Simulation summary

## Hf4ZrCu [P4/mmm]
SevenNet-l3i5 (machine-learned potential) results
volume: 20.8 Å^3/atom

## Rb2NaInI4 [P2/m], +1.5% biaxial strain in the (100) plane
PET-OMAD-S+D3(BJ) (machine-learned potential) results
volume: 39.7 Å^3/atom